Calculations on tetragonal Sn (100)/WC-type ZrTe (10-10), fit 4 with r2SCAN+rVV10 yield an ideal work of separation of 0.547 J/m², a shortest nearest-neighbor distance across the interface of 3.20 Å and a V_CPD of -0.588 eV. Calculations on In0.75Al0.0625Ga0.1875As/In0.9375Ga0.0625As0.3125P0.6875 on InP(001) with HSE06 + SOC yield a ΔE_c (In0.9375Ga0.0625As0.3125P0.6875 relative to In0.75Al0.0625Ga0.1875As) of 0.193 eV, a ΔE_v (In0.75Al0.0625Ga0.1875As relative to In0.9375Ga0.0625As0.3125P0.6875) of 0.287 eV, a calculated bandgap of In0.75Al0.0625Ga0.1875As of 0.558 eV and a calculated bandgap of In0.9375Ga0.0625As0.3125P0.6875 of 1.04 eV. With r2SCAN, we obtain for TiSi2O6 (C2/c) a density of 3.17 g cm⁻³, an energy relative to the most stable decomposition products of 24 meV per atom and a cohesive energy of 6.55 eV/atom. Calculations on monolayer MoS2 on Co(0001) with r2SCAN+rVV10 with HSE06 band edges (remark: this method failed a lab check: a barrier's change between two contacts, against spectra) yield a Φ_Bn of 0.696 eV and a Φ_Bp of 1.38 eV. Calculations on P-3m1 ZrSe2(0001) on P42/mnm SnO2(100) with r2SCAN+rVV10 with HSE06 band edges yield a ΔE_v (ZrSe2 relative to SnO2) of 2.86 eV and a ΔE_c (ZrSe2 relative to SnO2) of 0.848 eV. Calculations on cubic YSe (100)/trigonal Ce2N2Se (01-11) with r2SCAN+rVV10 yield a shortest nearest-neighbor distance across the interface of 2.17 Å and an interface dipole of -0.704 eV. With r2SCAN+rVV10, we obtain for orthorhombic W2C (101)/triclinic Fe3Al2Si3 (001) (remark: this method failed a lab check: work of separation) an ideal work of separation of 4.71 J/m². With r2SCAN+rVV10, we obtain for cubic LaSn3 (111)/cubic MgPd (111) an ideal work of separation of 2.21 J/m², a shortest nearest-neighbor distance across the interface of 2.62 Å and a V_CPD of -0.731 eV. Calculations on orthorhombic PbZrO3 (011)/orthorhombic Sr3As4 (010), fit 2 with r2SCAN+rVV10 yield an ideal work of separation of 1.17 J/m², a shortest nearest-neighbor distance across the interface of 2.43 Å and an interface dipole of 0.494 eV. Calculations on cubic CdS (110) covered by cubic V3Si (110) with r2SCAN+rVV10 with HSE06 band edges (remark: this method failed a lab check: a barrier's change between two metals on one substrate) yield a Φ_Bn of -0.128 eV and a Φ_Bp of 2.24 eV. With r2SCAN+rVV10, we obtain for Pnnm FeP2(010) on Cm ScAl3N4(010) [wurtzite (11-20)], fit 2 an ideal work of separation of 1.96 J/m², a shortest nearest-neighbor distance across the interface of 1.72 Å and an interface dipole of 2.25 eV. Calculations on tetragonal BaTiO3 (100)/cubic TbNiSb (100) with r2SCAN+rVV10 yield an ideal work of separation of 1.66 J/m², a shortest nearest-neighbor distance across the interface of 1.80 Å and an interface dipole of 0.129 eV. Calculations on the interface of AlxGa1−xN (x = 0.25) with In0.25Al0.125Ga0.625N on ZnO(10−10) with HSE06 + SOC yield a ΔE_c (In0.25Al0.125Ga0.625N relative to Al0.25Ga0.75N) of -0.670 eV, a calculated bandgap of Al0.25Ga0.75N of 3.43 eV and a calculated bandgap of In0.25Al0.125Ga0.625N of 2.53 eV. Calculations on tetragonal BaTe3 (100) covered by cubic RuAl (100) with r2SCAN+rVV10 with HSE06 band edges (remark: this method failed a lab check: a barrier's change between two metals on one substrate) yield a Φ_Bn of 0.857 eV and a Φ_Bp of 0.525 eV. With r2SCAN+rVV10, we obtain for tetragonal SnO2 (100)/cubic CdTe (110) an ideal work of separation of 0.733 J/m², a shortest nearest-neighbor distance across the interface of 2.23 Å and an interface dipole of 1.16 eV. With r2SCAN with HSE06 band edges, we obtain for the LaSi/SiGe (110) contact a Φ_Bn of 0.537 eV and a Φ_Bp of 0.497 eV.